Simulation summary

* Cs$_{2}$H$_{2}$Te in C2/c, (010) in-plane biaxial strain of +1%: HSE06 lattice parameter along the a axis 11.22 angstrom, cell parameter along the b axis 6.194 angstrom, lattice parameter c 11.09 angstrom, ρ$_{calc}$ 3.642 g/cm³, mean nearest-neighbour distance 2.542 angstrom, shortest Cs–X distance (X in the first shell) 3.676 angstrom
* CrRu$_{5}$Si$_{4}$ in P4/mmm: HSE06 (remark: not the ground state) density of states within about 0.2 eV of the Fermi energy 0.189 states/eV per atom, max. atomic spin moment m$_{s}$ 3.014 Bohr magnetons
* Ba3SrTi4O10 in I4/mmm: HSE06 volume 14.0 Å³/atom
* CoPd$_{3}$ in P4/nmm, fixed CoNi$_{3}$ cell: HSE06 calculated VBM–CBM gap 0.00 eV
* Ni8Bi2P in Immm: PET-OMat-S (machine-learned potential) VRH shear modulus G 28.84 GPa, Young's modulus (Voigt–Reuss–Hill average) 80.60 GPa, ν$_{H}$ 0.398, polycrystalline longitudinal elastic wave velocity v$_{l}$ 4.102 km/s, aggregate shear-wave velocity V$_{S}$ 1.692 km/s, Θ$_{D}$ (elastic) 237.9 K
* Ba3MnSb2O6 in P-3m1, at 9 GPa: PBEsol+SOC density of states within about 0.4 eV of the Fermi energy 0.180 states/eV per atom, max. atomic spin moment m$_{s}$ 4.021 Bohr magnetons, maximum on-site orbital magnetic moment (absolute value) 0.003 Bohr magnetons
* CsBiTe$_{2}$ in R3m: PET-MAD-S 1.6 (machine-learned potential) elastic stiffness coefficient c$_{44}$ 16.40 GPa, ν$_{H}$ 0.283, polycrystalline longitudinal elastic wave velocity v$_{l}$ 2.652 km/s, aggregate shear-wave velocity V$_{S}$ 1.459 km/s, Θ$_{D}$ (elastic) 140.0 K
* MgCdSe2 in R3m: PET-OMat-S+D3(BJ) (machine-learned potential) elastic stiffness coefficient c$_{44}$ 13.02 GPa, ν$_{H}$ 0.366, polycrystalline longitudinal elastic wave velocity v$_{l}$ 3.926 km/s, aggregate shear-wave velocity V$_{S}$ 1.806 km/s, Θ$_{D}$ (elastic) 201.2 K
* L12 TaRh$_{3}$ in Pm$\bar{3}$m: r2SCAN elastic stiffness coefficient c$_{44}$ 201.5 GPa, ν$_{H}$ 0.261, polycrystalline longitudinal elastic wave velocity v$_{l}$ 5.993 km/s, aggregate shear-wave velocity V$_{S}$ 3.409 km/s, Θ$_{D}$ (elastic) 462.9 K
* CaMgW4O10 in Amm2: HSE06 volume 12.4 Å³/atom
* Hf$_{2}$Ni$_{2}$AlAs in I$\bar{4}$2d, uniaxial [001] strain of -1%: PBEsol (remark: doubtful) electron band mass 0.61 m0
* magnesium tetraboride in Pnma, (001) in-plane biaxial strain of +2.4%: PBEsol (remark: doubtful: the gap is so narrow that the bands may be inverted) electron band mass 0.45 m0
* MgZnS$_{2}$ in R3m: GW (G0W0 from HSE06) calculated minimum direct energy gap 4.310 eV
* C$_{24}$H$_{28}$N$_{2}$O$_{4}$ in C2/c: r²SCAN+D3(BJ) electron band mass 1.81 m0
* BaYAlO$_{4}$ in I4mm: r2SCAN bulk modulus B 127 GPa
* Ga7P2As4Sb in R3m: r2SCAN volume 22.8 Å³/atom